Computed values

Calculations on rhombohedral AgScO2(0001) covered by orthorhombic Ge2ON2(110) with r2SCAN+rVV10 yield an ideal work of separation (W_sep) of 1.31 J m⁻², a minimum distance across the interface d_min of 1.79 Å and an interface dipole (ID) of 1.77 eV. Calculations on hexagonal BN(0001) covered by monoclinic B4C(010) with r2SCAN+rVV10 yield an ideal work of separation (W_sep) of 0.26 J m⁻², a minimum distance across the interface d_min of 3.05 Å and an interface dipole (ID) of 0.32 eV. With r2SCAN+rVV10, we obtain for Pm-3m RuAl(110) on P63/mcm Ti5Si3(10-10) an ideal work of separation (W_sep) of 4.99 J m⁻², a minimum distance across the interface d_min of 2.30 Å and a ΔΦ (RuAl relative to Ti5Si3) of 0.19 eV. Calculations on cubic PoO2(110) covered by rutile-type IrO2(100) with r2SCAN+rVV10 (remark: this method failed a lab check: work of separation) yield an ideal work of separation (W_sep) of 1.75 J m⁻². With r2SCAN+rVV10, we obtain for K(110) on BeO(11−20) (wurtzite structure) (remark: this method failed a lab check: a work of adhesion's change between two substrates) a separation work of 0.18 J m⁻², a min(W_sep, 2γ_metal) of 0.18 J m⁻² and a contact angle θ of 69 degrees. With r2SCAN+rVV10, we obtain for C-type Lu2Si2O7(110) covered by hexagonal TiB2(10-12) (remark: this method failed a lab check: work of separation) an ideal work of separation (W_sep) of 1.79 J m⁻². Calculations on cubic Cs2PbCl6(110) covered by monoclinic As2S3(010) with r2SCAN+rVV10 yield an ideal work of separation (W_sep) of 0.14 J m⁻², a minimum distance across the interface d_min of 3.16 Å and an interface dipole (ID) of -0.04 eV. Calculations on SiO2(001) [I-42d] covered by tetragonal AlGaAs2(001) [zincblende (100)] with r2SCAN+rVV10 yield an ideal work of separation (W_sep) of 0.74 J m⁻², a minimum distance across the interface d_min of 1.80 Å and an interface dipole (ID) of -1.72 eV. Calculations on bixbyite Lu2O3(110) covered by D03 LaMg3(110) with r2SCAN+rVV10 (remark: this method failed a lab check: work of separation) yield an ideal work of separation (W_sep) of 1.43 J m⁻². With r2SCAN+rVV10, we obtain for R-3m Bi(0001) on I-42d ZnGeP2(110) (remark: this method failed a lab check: work of separation) an ideal work of separation (W_sep) of 0.47 J m⁻². With r2SCAN+rVV10, we obtain for B1 LiF(100) covered by cubic Pd13Te3(100) (remark: this method failed a lab check: work of separation) an ideal work of separation (W_sep) of 0.38 J m⁻². With r2SCAN+rVV10, we obtain for tetragonal BaHfN2(001) covered by cubic BaSnO3(100) an ideal work of separation (W_sep) of 3.44 J m⁻², a minimum distance across the interface d_min of 2.15 Å and an interface dipole (ID) of 2.71 eV.